Formula, Symmetry, Theory, Remark, Result
MgSr2SbAs, "Cmc21, no. 36", GGA-PBEsol, -, mean electron mass 0.30 electron masses
La2B2O4SeS, Cm, GGA-PBEsol, doubtful, hole mass (harmonic mean over directions) 0.524 m_e
ScTiAg, P4/nmm, HSE, -, volume 19 Å³ per atom
Zn4AgHf, "P4/mmm, no. 123", PET-MAD-S 1.6 (machine-learned potential), -, energy of formation -0.1 eV per atom